Simulation summary

With r2SCAN+rVV10, we obtain for perovskite BaTiO3:La,Al (4 La_Ba + 4 Al_Ti per 8 f.u.) (one SQS cell, zero stress, Cc symmetry) (remark: not checked against measurements) a mean distance between aluminum and its coordinating neighbours of 1.940 angstrom, a minimum bond length around Al of 1.915 angstrom, an ECN of Al of 6, a maximum Al displacement from the ideal position of 0.02 angstrom and a maximum O displacement from the ideal position of 0.12 angstrom.
Calculations on a Si vacancy with added 3 H near the interface of HfO2/SiO2 on Si(001) (3.0 Å deep in Si, interface 1, top SiO2/Si(001) interface) with HSE (remark: one site in one model; this method missed its lab check) yield a Fermi-contact term A_iso for Si-29, atom of highest spin density, q = 0 of -279.4 MHz.